When a chlorine–vacancy defect pair (Cl_O–V_Al) in alpha-alumina (charge -1, spin 1/2, about C1 symmetry, nucleus: Al with 6 O at 1.76 to 2.08 Å, 1.95 Å from the atom with the most spin) is calculated with HSE (remark: the isotropic part lacks core polarization), the isotropic ²⁷Al hyperfine coupling a is -15.6 MHz and the axial ²⁷Al hyperfine coupling b (A∥ = a + 2b) is 1.08 MHz.
When a vacancy–hydrogen defect pair (V_Al–H_i) in w-aluminum nitride (charge -1, spin 1/2, about Cs symmetry, nucleus: Al with 4 N at 1.89 to 1.91 Å, 2.8 Å from the atom with the most spin) is calculated with r2SCAN on HSE06 geometries (remark: the isotropic part lacks core polarization), the isotropic ²⁷Al hyperfine coupling a is 3.79 MHz and the axial ²⁷Al hyperfine coupling b (A∥ = a + 2b) is 0.32 MHz.